{"compound": "isolated slab with 5 metal-atom layers built from bulk ferroelectric Pca21 HfO2 in the (111) orientation", "system": "polar axis ∥ c, H2O adsorbed on both sides (3 per side per 45 Å² cell), the positive side losing 1 H⁺ per cell to the negative side", "method": "r2SCAN on r2SCAN+rVV10 geometries", "remark": "not checked against measurements", "E_surf (mean of both faces, relative to the crystal and free H2O at 0 K) [J m⁻²]": 0.00, "relative energy (references: bulk monoclinic P21/c and free H2O, 0 K) [meV per cation]": 60.6, "E_rel of the parent crystal (reference: bulk monoclinic P21/c) [meV per cation]": 61.7, "cumulative H2O adsorption energy per cell on the initially bare film (negative if energetically favoured) [eV]": -8.443}